Computed values

crystal	system	theory	shortest Zn-Zn distance within the cluster [Å]	shortest distance to a surface S atom [Å]	net Bader charge on the cluster [e]	net Hirshfeld spin moment on the cluster [μB]	adhesion energy against the free cluster frozen in this shape (positive if bound) [eV]
a 5-atom Zn cluster on monolayer MoS2	lowest heaped or upright form	r2SCAN+rVV10	2.56	2.83	0.49	0.0	0.94